First-principles data

- B20 OsSi: HSE06@PBE computed band gap E$_g$ 1.0 eV; vs experiment: band gap = 0.34 eV (cubic FeSi type, 300 K)
- tetragonal ZnCr$_2$O$_4$ (I4$_1$/amd, tetragonal): DFT-PBE maximum site-projected spin moment 2.534 μB, directionally averaged hole effective mass (harmonic mean) 2.429 mₑ